{"formula": "Zr(NEtMe)4 adsorbed on bare Si(100), with buckled dimers (p(2×2))", "case": "molecularly adsorbed at 0.42 per nm²", "xc": "HSE06-D3//r2SCAN+rVV10", "remark": "the same calculation in r2SCAN+rVV10 missed its lab check; partly dissociated, with a bond stretched by over 18%", "adsorption energy (negative if bound) [eV]": -4.43}
{"formula": "CH₃CH₂C(O)CHCHCHCH/Ru(0001) adsorption system", "xc": "rev-vdW-DF2", "remark": "this method missed its lab check", "formation energy E_f with respect to gaseous CH₄, H₂O and H₂ [eV]": 4.79}
{"formula": "amorphous InGaZnO_x (In/Ga/Zn molar ratio 4/2/3)", "case": "O atom (bonded to 1 In, 1 Ga and 2 Zn; 3.79 Å from the defect) at interstitial H (charge +1; as a hydroxyl; nearest metals Ga at 2.5 Å, In at 2.5 Å, In at 2.6 Å, Ga at 2.7 Å and In at 2.8 Å)", "xc": "DFT-r2SCAN", "remark": "not checked against measurements; a learned potential made the glass; without the cell's charged background, about 0.2 eV higher per unit of positive charge; with the core hole its sign may differ", "ΔEB(O 1s, initial state) with respect to the pristine-film O average [eV]": 0.36, "O 1s binding energy shift without final-state effects, relative to the same atom in the absence of the defect [eV]": 0.06}
{"formula": "the reaction Al(C2H5)3* → Al(C2H5)2* + C2H5* on Al-terminated θ-CuAl2(001) precovered with 1.1 dmap per nm²", "case": "1.83 nm² cell, dmap: 1-dimethylamino-2-propoxide", "xc": "optB88-vdW//rev-vdW-DF2", "remark": "the same calculation in rev-vdW-DF2 missed its lab check on clean surfaces' barriers; it may split as it lands; the saddle has no imaginary mode on a rigid slab; the saddle is mainly another motion than the bond's breaking", "Ea from the adsorbed reactant [eV]": 0.31}
{"formula": "wz-GaN:Zn,Si with 16.7% Zn and 16.7% Si as percentages of all cation sites", "case": "(0001) film, 0% epitaxial strain, one Ga₃₂Zn₈Si₈N₄₈ SQS supercell, single-domain state", "xc": "DFT-PBEsol", "remark": "the same calculation in r2SCAN+rVV10 missed its lab check", "d33,eff of a clamped film along the film normal [pm/V]": 1.93}
{"formula": "amorphous InGaZnO_x (In/Ga/Zn molar ratio 2/2/1)", "case": "O atom (bonded to 1 In, 1 Ga and 2 Zn at 1.87 to 2.25 Å), defect-free quenched configuration #6", "xc": "r2SCAN with semicore states", "remark": "such values missed their lab check; a learned potential made the glass", "C_Q(¹⁷O) [MHz]": -2.68}
{"formula": "amorphous Al2O3 with 7.2 OH per nm²", "case": "reaction HfCp2Cl2 → Hf(C5H5)2Cl* + Cl* (HfCp2Cl2 = dichlorobis(cyclopentadienyl)hafnium), 1.11 nm² cell, gas at 10 Pa", "xc": "transition-state theory on optB88-vdW//r2SCAN+rVV10", "remark": "r2SCAN+rVV10 missed its lab check on sticking probabilities; one patch of a glass that a learned potential made; the product can fall back, so it assumes a further step that takes 1 s; the product isn't quite the equation's; the slab has a lower form", "log10 of the net turnover frequency in s⁻¹ at 150 °C, neglecting competing reactions": 0.6, "log10 of the net turnover frequency in s⁻¹ at 250 °C, neglecting competing reactions": -0.7, "log10 of the net turnover frequency in s⁻¹ at 350 °C, neglecting competing reactions": -2.9, "log10 of the net turnover frequency in s⁻¹ at 450 °C, neglecting competing reactions": -4.5}
{"formula": "cubic ordered In₀.₇₅Al₀.₂₅As", "sg": "P-43m, #215", "case": "point defect Cu_{Al}, ordered alloy, chemical potentials referenced to the elemental phases", "xc": "rev-vdW-DF2 with HSE06 band edges", "remark": "not checked against measurements", "formation energy with the Fermi level at midgap [eV]": 2.11, "defect charge state q (EF at midgap) [e]": -1}
{"formula": "gaseous C2F5I", "case": "name: pentafluoroiodoethane", "xc": "CCSD(T)//ωB97X-D3(BJ)", "remark": "not checked against measurements", "EA_ad [eV]": 1.33}
{"formula": "amorphous InGaZnO4 of low density (5.24 g/cm³)", "case": "In atom (bonded to 6 O; 2.68 Å from the defect) at interstitial H (charge +1; as a hydroxyl; nearest metals In at 2.6 Å, In at 2.7 Å, In at 2.7 Å, Zn at 2.7 Å and Zn at 3.6 Å)", "xc": "DFT-r2SCAN", "remark": "such values missed their lab check, which had only other elements; a learned potential made the glass", "¹¹⁵In NMR quadrupolar coupling parameter C_Q [MHz]": -50, "η (EFG)": 0.68}
{"formula": "cubic diamond (carbon)", "case": "point defect Nᵢ, charge 0, spin 1/2, about C2v symmetry, nucleus: N with 3 C at 1.27 to 1.38 Å, part of the defect, 1.27 Å from the atom with the most spin", "xc": "DFT-HSE06", "¹⁴N isotropic hyperfine coupling constant [MHz]": -10.1, "axial part b of the ¹⁴N hyperfine interaction (A∥ = a_iso + 2b) [MHz]": 0.76, "CQ(¹⁴N) [MHz]": -7.22, "quadrupole asymmetry parameter": 0.38, "spin density integrated over the atom's Voronoi cell [electrons]": 0.008, "l = 0 projected spin population in the atom's PAW sphere [electrons]": -0.004}
{"formula": "gas-phase reaction Zr(iPr)(OMe)3 → ZrH(OMe)3 + propene", "xc": "transition-state theory on ωB97M(2)//PBE0-D3(BJ)", "remark": "not checked against measurements", "log10(k∞/s⁻¹) at 200 °C": -2.9, "log10(k∞/s⁻¹) at 300 °C": -0.2, "log10(k∞/s⁻¹) at 400 °C": 1.8}
{"formula": "gaseous HfCl2(OiPr)", "case": "name: dichloro(isopropoxo)hafnium", "xc": "ωB97X-D3(BJ)", "distance from central Hf to ligand Cl [angstrom]": 2.353, "internuclear separation R(Hf–O) [angstrom]": 1.885, "angle subtended at Hf by two Cl atoms [degrees]": 124, "Cl–Hf–O valence angle [degrees]": 118}
{"formula": "single Ir atom on free-standing monolayer 1H-WSe₂ with one Se of the top layer substituted by O", "xc": "r2SCAN+rVV10", "remark": "not checked against measurements; the saddle is unconfirmed", "penetration barrier through the sheet from the most stable site [eV]": 2.04}
{"formula": "amorphous In-Ga-Zn oxide (In:Ga:Zn = 1:4:1)", "case": "In atom (neighbours O at 2.11, 2.11, 2.13, 2.16, 2.30 and 2.33 Å; nearest metal Ga at 3.03 Å; 3.62 Å from the defect) at an O vacancy (charge +1; the missing O was bonded to 2 Ga and 1 Zn; nearest metals Zn at 1.8 Å, Ga at 1.8 Å, Ga at 2.3 Å, Zn at 3.5 Å and In at 3.6 Å)", "xc": "HSE06 on r2SCAN geometries", "remark": "a learned potential made the glass; this form is never the stable one in HSE06", "site-projected s spin magnetisation (PAW sphere) [electrons]": 0.001, "p-projected spin density integrated over the atomic PAW sphere [electrons]": 0.000, "on-site d spin population (PAW sphere) [electrons]": 0.000}
{"formula": "gas-phase DEA reaction FeCl₂ + e⁻ → FeCl⁻ + Cl", "xc": "r2SCAN-D4//ωB97X-D3(BJ)", "remark": "not checked against measurements", "thermochemical reaction threshold ΔE(0 K) [eV]": 3.07}